Task: estimate the DFT (r2SCAN) result for tetragonal HfTiMnCo (P4mm, No. 99) (remark: without LO-TO splitting).
Answer: highest-frequency Γ mode without LO–TO splitting 319 cm-1

Task: estimate the r2SCAN+D3(BJ) result for LaSI (R-3m) (remark: doubtful: two programs disagree under rev-vdW-DF2).
Answer: unit-cell parameter c 32.89 angstrom

Q: What does DFT (PBEsol) give for monoclinic Au2In2S3Se (C2, No. 5)?
A: The calculated min. direct gap is 1.043 eV.

Task: estimate the PET-MAD-S 1.6+D3(BJ) (machine-learned potential) result for rhombohedral LaHF2 (R3m, No. 160) (remark: doubtful: it relaxed to a cell whose proportions differ from the given one's by over 8%).
Answer: enthalpy of formation -3.15 eV/atom

Q: What does DFT (PBEsol) give for monoclinic TiTeH2 (Cm, No. 8)?
A: The atomic volume is 11.7 Å³/atom.

Task: estimate the DFT (PBEsol) result for SiC2N4 (Pn-3m) (at 4 GPa).
Answer: atomic volume 20.5 Å³/atom

Task: estimate the r2SCAN+D4 result for monoclinic In4Al2NSb5 (Pm, No. 6).
Answer: average DOS within approximately ±0.4 eV of the Fermi level 0.142 states/eV per atom

Task: estimate the DFT-LDA result for trigonal TlMgScCl6 (P312, No. 149).
Answer: harmonic average of the effective mass of holes over crystal directions 0.770 mₑ

Q: What does rSCAN give for tetragonal RuIr2 (I4/mmm, No. 139)?
A: The average DOS within approximately ±0.2 eV of the Fermi level is 0.811 states/eV per atom and the average Fermi velocity is 6.685 10⁵ m/s.

Task: estimate the hybrid DFT (HSE06) result for orthorhombic Pb3SiGe4 (Pmm2, No. 25).
Answer: atomic volume 28.8 Å³/atom

Task: estimate the DFT (PBEsol) result for triclinic RbTaSI3Cl (P1, No. 1).
Answer: mean I NN distance 2.762 angstrom

Q: What does DFT (PBEsol) give for tetragonal In5N2As3 (I-4m2, No. 119)?
A: The lowest zone-center optical phonon frequency (negative if imaginary) is 36.98 cm-1.